r²SCAN gives an O atom (bonded to 2 In and 1 Ga; 3.33 Å from the defect) at an O vacancy holding two H (charge +2; as one H on metal and a hydroxyl; the missing O was bonded to 2 In and 2 Ga; nearest metals Ga at 1.8 Å, In at 2.0 Å, Ga at 2.4 Å, In at 2.6 Å and In at 3.7 Å) in amorphous InGaZnO4 generated with a cooling rate of 270 K/ps (remark: such values missed their lab check; a learned potential made the glass) a ¹⁷O NMR quadrupolar coupling parameter C_Q of 6.11 MHz and an asymmetry η_Q of the quadrupole coupling tensor of 0.33.